Calculations on tetragonal CoNiGeSi (space group P4mm) with rSCAN (remark: doubtful: it includes the strain energy of another functional's geometry) yield a formation enthalpy of -0.2 eV per atom.
Calculations on Ga2AlAs3 (space group P63mc) with PBE yield a formation enthalpy of -0.4 eV per atom.
With PBEsol, we obtain for tetragonal Zr₂Ir₃Pt₃B₂ (space group P4mm) (remark: doubtful: it includes the strain energy of another functional's geometry) a formation enthalpy of -0.6 eV per atom.
With r2SCAN, we obtain for tetragonal YNbO₄ (space group P4̄m2) a formation enthalpy of -3.2 eV per atom.
Calculations on LaH2F (space group P4/mmm) with PET-MAD-S 1.6 (machine-learned potential) yield a formation enthalpy of -1.6 eV per atom.
Calculations on monoclinic PbRu₃O₈ (space group C2/m) with PBEsol yield a formation enthalpy of -1.1 eV per atom.
Calculations on Mg2GeSiO6 (space group R3) with PBE yield a formation enthalpy of -2.4 eV per atom.
With PET-OMat-S (machine-learned potential), we obtain for hexagonal ordered Zn₀.₅Hg₀.₅Se (space group P6̄m2) (remark: doubtful: it includes the strain energy of another functional's geometry) a formation enthalpy of -0.2 eV per atom.